Ag2 Bi1 In1 Sn1 (space group C2/m, No. 12) | DFT (PBEsol) | enthalpy of formation 0.03 eV atom⁻¹
stannite Cu$_{2}$CdSnS$_{4}$ | TPSS (remark: doubtful: the gap is so narrow that the bands may be crossed or inverted) | calculated minimum direct energy gap 0.097 eV [measured: band gap = 1.39 eV (tetragonal)]
ordered Hf$_{0.75}$Ti$_{0.25}$O$_{2}$ (space group P-4m2, No. 115) | DFT (PBEsol) | electron effective mass 1.24 m_e
Cd2 O8 Pd2 Pt1 (space group C2/m, No. 12) | HSE06 hybrid DFT | energy at which optical absorption first reaches 10 per micrometre 3.074 eV | spectral reflectance at 589 nm 21.54 % | real refractive index (589 nm) 2.732 | optical extinction coefficient at a wavelength of 589 nm 0.000 | real refractive index (193 nm) 2.119 | optical extinction coefficient at a wavelength of 193 nm 1.954
Ge2 In4 La3 (space group C2/m, No. 12) | HSE06 hybrid DFT | mean density of states in a window of roughly ±0.2 eV centred on E$_{F}$ 0.301 states/eV per atom
TiCu4 (space group I4/m), +4.5% biaxial strain in the (001) plane | DFT-LDA | mean density of states in a window of roughly ±0.2 eV centred on E$_{F}$ 0.449 states/eV per atom
Ba2Fe2O5 (space group P4/mmm) | HSE06 hybrid DFT (remark: not the ground state) | magnetic moment per atom 1.11 μB/atom
spinel ZnTi$_{2}$O$_{4}$ | DFT (PBEsol) | enthalpy of formation -2.55 eV atom⁻¹
C$_{12}$H$_{18}$Cd$_{2}$Cl$_{4}$N$_{6}$S$_{2}$ (space group P-1, No. 2) | r2SCAN+D3(BJ) | enthalpy of formation -0.29 eV atom⁻¹
Mg2 S2 Te3 Zn3 (space group R3m, No. 160), -1% [1-100] uniaxial strain | HSE06 hybrid DFT | calculated minimum direct energy gap 1.579 eV | ΔE vs. the undeformed cell 0.563 meV per atom | applied uniaxial stress (σ > 0 for tension) -0.601 GPa
Mn5HgSe3Te3 (space group P3m1) | DFT (PBEsol) | mean density of states in a window of roughly ±0.4 eV centred on E$_{F}$ 0.589 states/eV per atom | spin polarization P close to the Fermi level -70.76 % | maximum local spin moment 4.334 μB
Ag1 Cu4 Ir1 (space group P3m1, No. 156) | DFT (PBEsol) | enthalpy of formation 0.15 eV atom⁻¹